La₂PtO₄ (I4/mmm) | r²SCAN | ΔEf -2.77 eV atom⁻¹
Ag2S2O7 (P-1) | r²SCAN | ΔEf -1.08 eV atom⁻¹
Ba₅AuAs (P2₁/m) | r²SCAN+rVV10 | ΔEf -0.65 eV atom⁻¹
Zr₆ZnSn₂ (P6̄2m) | r²SCAN | ΔEf -0.44 eV atom⁻¹
Ti4Nb2In (C2/m) | r²SCAN | ΔEf -0.07 eV atom⁻¹
Pr3Zn11 (Immm) | r²SCAN | ΔEf -0.36 eV atom⁻¹
C₆H₁₂PN₃ (R3m) | r²SCAN+rVV10 | ΔEf -0.05 eV atom⁻¹
La₃Pd₄Ga₂ (C2/m) | r²SCAN | ΔEf -0.87 eV atom⁻¹